First-principles data

Crystal; Space group; Method; Remark; Atomic volume [Å^3/atom]
Ca5N2S2; C2/m, monoclinic; vdW-DF3-opt2; -; 20.3
Sn3PbSi2; I-4m2; DFT (LDA); -; 29.9
LiFeSnPbO6; R3, rhombohedral; DFT-r2SCAN; doubtful: the run may have ended in a false, metastable or unconverged electronic or spin state; 11.5
Ti12Fe3Co; C2/m, monoclinic; MACE-MPA-0 (machine-learned potential); -; 14.8
HfZr2Se3S3; Cm, monoclinic; r2SCAN+D3(BJ); -; 24.1
LaSn; P21/m; DFT-PBEsol; -; 30.9
In6N3PAs2; P31m, trigonal; DFT-r2SCAN; -; 21.1
NbW2Mo; Immm, orthorhombic; HISS; -; 16.1
In2GaTeSe2; Cm, monoclinic; HSE06+D3; -; 31.1
MgY2Te4; C2/m; DFT-PBEsol; -; 31.1
Ba2Zn3TlSn4; P-4m2, tetragonal; SOGGA11; -; 29.1
Na2CuCl3; I4/mmm, tetragonal; DFT-PBEsol; -; 19.6